DFT results

* Bi2O2S (Pnnm): HISS calculated band gap E_g 2.0 eV
* gold mercury oxide Au₂HgO₄ (I4₁/a, no. 88): optB88-vdW electron band mass 0.33 mₑ
* 1T-hafnium diselenide (P3̄m1, no. 164): rev-vdW-DF2 volume per atom 25 Å³/atom
* BaIn2S2Se2 (Cccm), neutral Se vacancy, 28-atom cell: PBEsol calculated maximum gap around the Fermi energy 1.039 eV, calculated energy gap between occupied and unoccupied states 1.039 eV
* WPd4 (R-3m), (10-11) surface, 4.8 Å film: HSE06 density of states within about 0.2 eV of the Fermi energy 0.665 states/eV per atom
* aluminum phosphide AlP₃ (R3̄m, no. 166), (0001) surface plane, 9.1 Å thick film: HSE06 electron affinity 5.0 eV
* MoFeRh14 (P4/mmm), Ag substituting for Rh (site 2 of 5), 1 in 28: r2SCAN (remark: doubtful) a 5.401 Å, lattice parameter c 7.601 Å, average distance from the dopant site to its 12 nearest neighbors 2.751 Å, per-atom volume change ΔV/V_0 0.697 %
* lithium silver chloride LiAgCl₂ (P4̄m2, no. 115), S at the Cl position, 1 out of 16: HSE06 calculated maximum gap around the Fermi energy 2.157 eV, calculated energy gap between occupied and unoccupied states 1.630 eV, M_tot per cell 1 Bohr magnetons, largest single-site spin moment (m_max) 0.464 Bohr magnetons